DFT results

Crystal & Symmetry & System & Functional & Remark & Result \\
\hline
PbSbS$_{2}$Br & C2/m & -1% strain applied along the [100] axis & HSE06@PBE & - & calculated E$_{g}$^dir 1.966 eV \\
NbAsP & Cm & 4 GPa & PBEsol & doubtful: the average over energy may be far from the value at the Fermi level itself, and can even change the other way & density of states within about 0.4 eV of the Fermi energy 0.150 states/eV per atom \\
CrSe$_{2}$ & P6$_{3}$/mmc & - & rev-vdW-DF2 & - & enthalpy of formation -0.5 eV/atom \\
PtPF & P3m1 & 2 GPa & rev-vdW-DF2 & - & a-axis lattice constant 3.330 Å; c-axis length 4.802 Å; ρ 8.823 g/cm3; mean distance to the closest neighbouring atom 2.322 Å \\
Al$_{3}$Ru$_{2}$Ti$_{3}$ & Pmm2 & +1.6% uniaxial deformation along [100], cell otherwise fixed & PBE & - & mean distance to the closest neighbouring atom 2.638 Å; minimum first-shell distance around Al 2.561 Å; maximum distance from Al to its first-shell neighbors 3.227 Å \\
SnGe4Pb & P3m1 & - & PBEsol & - & enthalpy of formation 0.1 eV/atom \\
Ti$_{3}$ZrSi$_{3}$Ge & Pm & +1.5% biaxial strain parallel to (010) & PET-OMAD-S (machine-learned potential) & - & volume 16 A^3/atom \\
La$_{2}$KRbTe$_{4}$ & C2/m & +1.5% uniaxial deformation along [001], cell otherwise fixed & PBE & - & strain-induced change in total energy 1.246 meV atom⁻¹; uniaxial stress (tension positive) 0.677 GPa \\